DFT results

TlFeO2 (I-42d) / r²SCAN+rVV10 / electron effective mass 0.89 m_0
defect chalcopyrite CdIn2Se4 (I-4) / r²SCAN+rVV10 / static εr 10.1